* hexagonal AgAsCa [P-62m, No. 189]: HSE06 with spin-orbit coupling computed electronic band gap 0.06 eV
* tetragonal Ag2MgS4Sn [P-42m, No. 111]: DFT-r2SCAN computed electronic band gap 0.94 eV
* trigonal Al12CaO27Si4 [P-3, No. 147]: DFT-HSE06 computed electronic band gap 7.57 eV
* Tl2BaTe2 [R-3m]: DFT-HSE06 computed electronic band gap 1.85 eV